We ran RPBE on Mn at the Σ3 (111)[1-10] symmetric tilt grain boundary in bcc Mo (1.45 solute atoms per nm²) (remark: the same calculation in r2SCAN missed its lab check) and found that its solute segregation energy from its most stable site in bulk Mo to the most favourable segregation site (negative for exothermic segregation) is -0.83 eV.